{"compound": "isolated slab with 6 metal-atom layers built from bulk P21/c HfO₂ in the (010) orientation", "system": "4 H₂O adsorbed on each surface per 26 Å² cell", "method": "PBEsol on r2SCAN+rVV10 geometries", "remark": "the same calculation in r2SCAN+rVV10 missed its lab check", "specific surface energy (mean of both faces, relative to the crystal and free H2O at 0 K) [J m-2]": -1.14, "adsorption energy per H₂O relative to the bare film (negative if favorable) [eV]": -1.077}
{"compound": "germanium (space group Fd-3m) substitutionally doped with tellurium to 8.1×10²⁰ atoms/cm³ (1.85 atomic percent)", "system": "periodically repeated neutral dopants, lattice constants fixed at the undoped r2SCAN values, no SOC, L-point conduction band edge", "method": "DFT-r2SCAN", "remark": "the same calculation in HSE06 missed its lab check", "Moss–Burstein shift from rigid-band filling of the pure host to the same electron concentration [eV]": 0.656, "rigid-band conductivity effective mass of the pure host at the same free-electron density [mₑ]": 0.214, "unscreened intraband plasma energy ħω_p of the dopant-free host with the Fermi level rigidly shifted to the same electron density [eV]": 3.23}